According to band alignment (HSE06, as a correction to r2SCAN+rVV10), a (20-1)-oriented surface of monoclinic Cr3TlS5 in C2/m, No. 12 (remark: about 0.5 eV more on a face of like energy) has a barrier for holes from CdTe by HSE06 at the most stable face of -0.41 eV. At the band alignment (HSE06, as a correction to r2SCAN+rVV10) level, a (10-1)-oriented surface of triclinic Mo2AlLiO8 in P-1, No. 2 (remark: about 0.6 eV more on a face of like energy) shows a barrier for holes from CdTe by HSE06 at the most stable face of 3.43 eV.